When Na2N2O5 (P1, #1) is calculated with r2SCAN, the electronic dielectric constant is 2.18, the lowest zone-centre optical mode frequency is 61 cm-1, the highest Γ-point phonon frequency including LO–TO splitting is 1483 cm-1 and the average polar-mode frequency ⟨ω⟩ is 110 cm-1.

When IrNiSr2O6 (C2/m, #12) is calculated with r²SCAN+U, the smallest energy separation to the next band among states near the valence band maximum is 0.01 eV, the mh* along the lightest direction is 2.99 m₀, the hole effective mass in the heaviest direction is 4.67 m₀ and the VB1–VB2 splitting at the VBM is 0.08 eV.

When ordered Mg0.5Hg0.5Se (P-4m2, #115) is calculated with r²SCAN+rVV10, the hole effective mass in the heaviest direction is 1.07 m₀, the VB1–VB2 splitting at the VBM is 0.00 eV, the minimum energy separation to the next conduction band for states near the CBM is 2.62 eV and the smallest energy separation to the next band among states near the valence band maximum is 0.00 eV.

When AgYO2 (P63/mmc, #194) is calculated with a calculation of effective masses (r²SCAN on HSE06's structure, without spin-orbit coupling), the mh* along the lightest direction is 1.23 m₀, the hole effective mass in the heaviest direction is 2.02 m₀, the VB1–VB2 splitting at the VBM is 0.49 eV, the minimum energy separation to the next conduction band for states near the CBM is 1.38 eV, the smallest energy separation to the next band among states near the valence band maximum is 0.19 eV and the splitting between the spin-up and spin-down conduction band minima is 0.00 eV.

When AgLaBaTe3 (Cmcm, #63) is calculated with r2SCAN (remark: without LO-TO splitting), the highest optical phonon frequency at Γ is 140 cm-1.

When Ag7Mg (I4/mmm, #139) is calculated with r2SCAN, the theoretical E_gap is 0.0 eV.

We ran an independent-particle absorption spectrum (r²SCAN, shifted to HSE06's gap) on K2PdC2 (Immm) (gap: HSE06, wavelength: 589, thickness: 500) and found that its theoretical absorption onset relative to the band gap is 0.00 eV, its variation of the optical absorption onset with polarisation is 0.69 eV, its absorption coefficient at 589 nm is 0.00 per μm and its photovoltaic efficiency limit for an absorber thickness of 500 nm is 20.4 %.

When Sn5AsSe4 (I4/m, #87) is calculated with r2SCAN, the atomic volume is 26 Å³ per atom.